According to harmonic transition-state theory on RPBE//rev-vdW-DF2, the reaction MoH2Cp2* + H* → MoH2(Cp)* + CpH* on Mo(321) (remark: an adsorbate's ring lies on the surface, and has nearly left its metal; only an estimate, as no saddle converged) has a log10 of the forward rate constant in s⁻¹ (200 °C, per site at unit coverages) of -7.7, a log10 of the forward rate constant in s⁻¹ (300 °C, per site at unit coverages) of -4.2 and a log10 of the forward rate constant in s⁻¹ (400 °C, per site at unit coverages) of -1.8.
At the harmonic transition-state theory on r2SCAN+rVV10//rev-vdW-DF2 level, the reaction SiH3CH3* → CH3* + SiH3* on Si-terminated CoSi2(111) precovered with 3.6 CO per nm² (lateral cell area: 1.12 nm²) (remark: the same calculation in rev-vdW-DF2 missed its lab check on clean surfaces' barriers) shows a log10 of the forward rate constant in s⁻¹ (200 °C) of -5.8, a log10 of the forward rate constant in s⁻¹ (300 °C) of -2.8, a log10 of the forward rate constant in s⁻¹ (400 °C) of -0.7, a log10 of the backward rate constant in s⁻¹ (300 °C, per site at unit coverages) of -7.2 and a log10 of the reaction probability per collision from the gas (300 °C, if the layer doesn't block it) of -15.1.
At the harmonic transition-state theory on rev-vdW-DF2 level, the reaction Al(CH3)3* → Al(CH3)2* + CH3* on Al-terminated Al3Ta(110) precovered with 3.6 N(CH3)2 per nm² (lateral cell area: 1.4 nm²) (remark: this method missed its lab check on clean surfaces' barriers; it may split as it lands; the saddle has no imaginary mode on a rigid slab; the layer rearranges into a higher form than its reference, and a lower one may exist; the barrier may be too low, as DFT didn't follow the whole path; the saddle is mainly another motion than the bond's breaking) shows a log10 of the forward rate constant in s⁻¹ (200 °C) of 0.9, a log10 of the forward rate constant in s⁻¹ (300 °C) of 2.4 and a log10 of the forward rate constant in s⁻¹ (400 °C) of 3.5.
According to harmonic transition-state theory on optB88-vdW//rev-vdW-DF2, the reaction RuO(Cp)* → RuO* + (Cp)* on Ru(10-15) (remark: the same calculation in rev-vdW-DF2 missed its lab check on barriers; an adsorbate's ring lies on the surface, and has nearly left its metal; the barrier may be too low, as DFT didn't follow the whole path) has a log10 of the forward rate constant in s⁻¹ (200 °C) of 10.3, a log10 of the forward rate constant in s⁻¹ (300 °C) of 10.8 and a log10 of the forward rate constant in s⁻¹ (400 °C) of 11.1.
At the harmonic transition-state theory on rev-vdW-DF2 level, the reaction Co(tmeda)Cl2* → Co(tmeda)Cl* + Cl* on Co/Si-terminated CoSi(100) precovered with 5.1 CH3 per nm² (1.56 nm² cell, tmeda: tetramethylethylenediamine) (remark: this method missed its lab check on clean surfaces' barriers; the barrier may be too high, as the path starts above the reactants' lowest state; may be too fast, as any rise to the separated fragments isn't counted) shows a log10 of the forward rate constant in s⁻¹ (200 °C) of 2.1, a log10 of the forward rate constant in s⁻¹ (300 °C) of 3.9, a log10 of the forward rate constant in s⁻¹ (400 °C) of 5.1 and a log10 of the reaction probability per collision from the gas (300 °C, if the layer doesn't block it) of -0.1.
At the harmonic transition-state theory on rev-vdW-DF2 level, the loss of one N atom from adsorbed N2O to the Ir(111) surface, leaving NO* and N*, at an oxygen precoverage of 9.7 atoms per nm² (lateral cell area: 1.03 nm²) (remark: this method missed its lab check on clean surfaces' barriers; the layer rearranges into a higher form than its reference, and a lower one may exist; the search may have missed a lower arrangement of the layer) shows a log10 of the forward rate constant in s⁻¹ (200 °C) of -3.3, a log10 of the forward rate constant in s⁻¹ (300 °C) of -0.8, a log10 of the forward rate constant in s⁻¹ (400 °C) of 0.9, a log10 of the backward rate constant in s⁻¹ (300 °C, per site at unit coverages) of 6.5 and a log10 of the reaction probability per collision from the gas (300 °C, if the layer doesn't block it) of -13.3.
According to harmonic transition-state theory on optB88-vdW//rev-vdW-DF2, the reaction Zn(hfac)* → Zn* + hfac* on Cu(111) (hfac: hexafluoroacetylacetonate) (remark: the same calculation in rev-vdW-DF2 missed its lab check on barriers; only an estimate, as no saddle converged) has a log10 of the forward rate constant in s⁻¹ (200 °C) of 1.9, a log10 of the forward rate constant in s⁻¹ (300 °C) of 3.8, a log10 of the forward rate constant in s⁻¹ (400 °C) of 5.1 and a log10 of the backward rate constant in s⁻¹ (300 °C, per site at unit coverages) of 9.5.
At the harmonic transition-state theory on RPBE//rev-vdW-DF2 level, the reaction cyclo[C(CH3)CH2CH2CHCH]* → MeCpH* + H* on Rh(100) (MeCpH: 1-methylcyclopentadiene) shows a log10 of the forward rate constant in s⁻¹ (200 °C) of 10.1, a log10 of the forward rate constant in s⁻¹ (300 °C) of 10.5, a log10 of the forward rate constant in s⁻¹ (400 °C) of 10.8 and a log10 of the backward rate constant in s⁻¹ (300 °C, per site at unit coverages) of 6.9.
According to harmonic transition-state theory on optB88-vdW//rev-vdW-DF2, SiH2Cl2(ads) → SiHCl2(ads) + H(ads) on NiSi2(111) (Si termination, Cl precoverage 8.7 nm⁻²) (lateral cell area: 1.15 nm²) (remark: the same calculation in rev-vdW-DF2 missed its lab check on clean surfaces' barriers; the surface itself rearranges) has a log10 of the forward rate constant in s⁻¹ (200 °C) of -9.0, a log10 of the forward rate constant in s⁻¹ (300 °C) of -5.3, a log10 of the forward rate constant in s⁻¹ (400 °C) of -2.8 and a log10 of the reaction probability per collision from the gas (300 °C, if the layer doesn't block it) of -18.1.
At the harmonic transition-state theory on optB88-vdW//rev-vdW-DF2 level, the reaction Cu(P(CH3)3)(Cp)* → Cu(P(CH3)3)* + (Cp)* on Al/Cu-terminated θ-CuAl2(101) (remark: the same calculation in rev-vdW-DF2 missed its lab check on barriers; a bond is so stretched that an adsorbate may be little more than its pieces; the saddle has no imaginary mode on a rigid slab) shows a log10 of the forward rate constant in s⁻¹ (200 °C) of 11.7, a log10 of the forward rate constant in s⁻¹ (300 °C) of 11.8 and a log10 of the forward rate constant in s⁻¹ (400 °C) of 11.9.
According to harmonic transition-state theory on rev-vdW-DF2, the SiH2I* → SiHI* + H* step on ZrSi2(021) with Si termination and axes c < a < b (remark: this method missed its lab check on barriers; a pose with a barely broken bond is lower) has a log10 of the forward rate constant in s⁻¹ (200 °C) of 8.4, a log10 of the forward rate constant in s⁻¹ (300 °C) of 9.2 and a log10 of the forward rate constant in s⁻¹ (400 °C) of 9.7.
At the harmonic transition-state theory on RPBE//rev-vdW-DF2 level, the reaction Ta(NH3)(Cp)* → Ta(NH3)* + (Cp)* on N-terminated ε-TaN(10-11) (remark: the barrier may be far too high, as the path may not begin at the reactant's lowest pose; DFT didn't follow the whole path) shows a log10 of the forward rate constant in s⁻¹ (200 °C) of 5.1, a log10 of the forward rate constant in s⁻¹ (300 °C) of 6.9, a log10 of the forward rate constant in s⁻¹ (400 °C) of 8.2 and a log10 of the backward rate constant in s⁻¹ (300 °C, per site at unit coverages) of 10.9.
At the harmonic transition-state theory on RPBE//rev-vdW-DF2 level, Al(CH3)2* + CuI* → Al(CH3)2I* + Cu* on Al/Cu-terminated η2-CuAl(001) (b < c < a setting) shows a log10 of the forward rate constant in s⁻¹ (200 °C, per site at unit coverages) of 4.8, a log10 of the forward rate constant in s⁻¹ (300 °C, per site at unit coverages) of 6.2, a log10 of the forward rate constant in s⁻¹ (400 °C, per site at unit coverages) of 7.2 and a log10 of the backward rate constant in s⁻¹ (300 °C, per site at unit coverages) of 9.0.
At the harmonic transition-state theory on RPBE//rev-vdW-DF2 level, MoO2Br2(ads) → MoOBr2(ads) + O(ads) on Mo3Si(110) (Si termination, I precoverage 5.9 nm⁻²) (lateral cell area: 1.35 nm²) (remark: the layer rearranges into a higher form than its reference, and a lower one may exist; may be too fast, as any rise to the separated fragments isn't counted; the reactant is unbound in this method, so this means little) shows a log10 of the forward rate constant in s⁻¹ (200 °C) of 8.7, a log10 of the forward rate constant in s⁻¹ (300 °C) of 9.4 and a log10 of the forward rate constant in s⁻¹ (400 °C) of 10.0.
At the harmonic transition-state theory on r2SCAN+rVV10//rev-vdW-DF2 level, the reaction Al(C2H5)2(EtCp)* → Al(C2H5)2* + (EtCp)* on Al-terminated RuAl(100) (remark: the same calculation in rev-vdW-DF2 missed its lab check on barriers; an adsorbate's ring lies on the surface, and has nearly left its metal; no saddle, and the path may rise further) shows a log10 of the forward rate constant in s⁻¹ (200 °C) of 11.0, a log10 of the forward rate constant in s⁻¹ (300 °C) of 11.3 and a log10 of the forward rate constant in s⁻¹ (400 °C) of 11.5.
At the harmonic transition-state theory on r2SCAN+rVV10//rev-vdW-DF2 level, the elementary step CH3NCH* + * → CH3N* + CH* on Al-terminated NiAl(100) (remark: the same calculation in rev-vdW-DF2 missed its lab check on barriers) shows a log10 of the forward rate constant in s⁻¹ (200 °C) of 1.0, a log10 of the forward rate constant in s⁻¹ (300 °C) of 3.3, a log10 of the forward rate constant in s⁻¹ (400 °C) of 4.9 and a log10 of the backward rate constant in s⁻¹ (300 °C, per site at unit coverages) of 2.3.
According to harmonic transition-state theory on RPBE//rev-vdW-DF2, the reaction H2* → 2 H* on Al-terminated γ-TiAl(110) precovered with 4.4 N(CH3)2 per nm² (lateral cell area: 1.37 nm²) (remark: the saddle is mainly another motion than the bond's breaking; the reactant is unbound in this method, so this means little) has a log10 of the forward rate constant in s⁻¹ (200 °C) of 2.4, a log10 of the forward rate constant in s⁻¹ (300 °C) of 3.8 and a log10 of the forward rate constant in s⁻¹ (400 °C) of 4.8.
According to harmonic transition-state theory on optB88-vdW//rev-vdW-DF2, the reaction Ti(CH3)2Cp2* → Ti(CH2)(CH3)Cp2* + H* on Si-terminated C54-TiSi2(111) precovered with 8.8 Cl per nm² (1.82 nm² cell) (remark: the same calculation in rev-vdW-DF2 missed its lab check on clean surfaces' barriers; the surface itself rearranges; the layer rearranges into a lower form than its reference; the barrier may be far too high, as the path may not begin at the reactant's lowest pose; counts from the reactant's rearranged layer; the top may be too high, as its layer is in a higher form than the reactant's; may include a further rebuilding of the surface; only an estimate, as no saddle converged; may be too fast, as any rise to the separated fragments isn't counted) has a log10 of the forward rate constant in s⁻¹ (200 °C) of -17.3, a log10 of the forward rate constant in s⁻¹ (300 °C) of -11.9 and a log10 of the forward rate constant in s⁻¹ (400 °C) of -8.1.
According to harmonic transition-state theory on RPBE//rev-vdW-DF2, surface decomposition of CH2NH2* to CHNH2* + H* on the Al termination of Ni2Al3(10-11) has a log10 of the forward rate constant in s⁻¹ (200 °C) of -1.0, a log10 of the forward rate constant in s⁻¹ (300 °C) of 1.6, a log10 of the forward rate constant in s⁻¹ (400 °C) of 3.5 and a log10 of the backward rate constant in s⁻¹ (300 °C, per site at unit coverages) of 4.1.
At the harmonic transition-state theory on optB88-vdW//rev-vdW-DF2 level, the reaction C2H6* → 2 CH3* on Mo/Si-terminated tetragonal MoSi2(110) (remark: the same calculation in rev-vdW-DF2 missed its lab check on barriers) shows a log10 of the forward rate constant in s⁻¹ (200 °C) of -15.4, a log10 of the forward rate constant in s⁻¹ (300 °C) of -10.6, a log10 of the forward rate constant in s⁻¹ (400 °C) of -7.2, a log10 of the backward rate constant in s⁻¹ (300 °C, per site at unit coverages) of -5.4 and a log10 of the reaction probability per collision from the gas (300 °C) of -22.0.
According to harmonic transition-state theory on r2SCAN+rVV10//rev-vdW-DF2, the reaction NH* → H* + N* on Al/Co-terminated CoAl(110) precovered with 14.3 Al per nm² (lateral cell area: 0.91 nm²) (remark: the same calculation in rev-vdW-DF2 missed its lab check on clean surfaces' barriers; the slab's lower magnetic state isn't used) has a log10 of the forward rate constant in s⁻¹ (200 °C) of -4.1, a log10 of the forward rate constant in s⁻¹ (300 °C) of -1.0 and a log10 of the forward rate constant in s⁻¹ (400 °C) of 1.1.
At the harmonic transition-state theory on rev-vdW-DF2 level, the surface reaction COOH_ads → CO2_ads + H_ads on Ti5Si3(0001), Si/Ti termination (remark: this method missed its lab check on barriers; the program warned about an electronic state) shows a log10 of the forward rate constant in s⁻¹ (200 °C) of 6.3, a log10 of the forward rate constant in s⁻¹ (300 °C) of 7.5, a log10 of the forward rate constant in s⁻¹ (400 °C) of 8.3 and a log10 of the backward rate constant in s⁻¹ (300 °C, per site at unit coverages) of -7.1.